{"compound": "Mo(110) (clean surface)", "system": "surface Mo atom (bonded to 10 Mo, and to 2 C and Mo of the adsorbate; 0.2 Å above the adsorbate-free surface's top heavy atom; one of 3 alike) beside intact adsorbed Mo(C6H6)2, coverage 0.89 per nm²", "method": "RPBE ΔSCF on r2SCAN+rVV10 geometries", "remark": "its lab check passed, but had no case like this; partly dissociated, with a bond stretched by over 18%", "Mo 3d5/2 core-level binding energy (CLBE, Fermi-level reference, aligned to one measured peak) [eV]": 227.97, "molybdenum 3d5/2 core-electron binding energy shift (ΔCEBE) from the same level in the substrate [eV]": 0.08}